Simulation summary

At the transition-state theory on ωB97M-V//r²SCAN+rVV10 level, the reaction [C6H6N]* + Ru(EtCp)2 → EtCp* + [C6H6N]Ru(EtCp) (Ru(EtCp)2 = bis(ethylcyclopentadienyl)ruthenium) at a full inhibitor layer of aniline (bound by aniline + OH* → C6H6N* + H2O; 4.6 per nm²), less one molecule per cell, on hydroxylated monoclinic HfO2(-111), with 2.3 terminal OH and 2.3 bridging OH per nm² (1.31 nm² cell, gas at 10 Pa) (remark: not checked against measurements; from a constrained structure, not a true saddle; the final products' energy is unknown; with estimated vibrations) shows a log10 of the net rate per site in s⁻¹, ignoring competing reactions (150 °C) of -68.1, a log10 of the net rate per site in s⁻¹, ignoring competing reactions (250 °C) of -55.4 and a log10 of the net rate per site in s⁻¹, ignoring competing reactions (350 °C) of -46.6.